crystal, space group, case, functional, density of electronic states g(E) within roughly 0.4 eV on either side of the Fermi level [states/eV per atom]
Zn2Al5, C2/m, "+1.5% in-plane biaxial strain, (001)-oriented (pseudocubic {311})", vdW-DF-cx, 0.373
ordered InP0.5Sb0.5, R3m, -, DFT-PBE, 0.059